ordered In₀.₅Ga₀.₅As, Ga primary knock-on atom (PKA), CuAu-ordered zinc blende structure, bonded to 4 As, 144-atom cell at 0 K, kicked about 3° off [001], 55° from pointing at a bonded neighbour, on a line that passes 1.9 Å from the As atom 4.6 Å ahead, one trajectory after a recoil of 14.3 eV / r²SCAN molecular dynamics / time to peak potential energy 205.8 fs / distance of the primary knock-on atom (PKA) from its initial position when the potential energy is highest 4.44 Å / minimum As–As pair separation r_min attained in the simulation box 3.03 Å / minimum As–Ga distance reached in the cell 2.09 Å / minimum As–In distance reached in the cell 2.48 Å / minimum Ga–Ga pair separation r_min attained in the simulation box 2.02 Å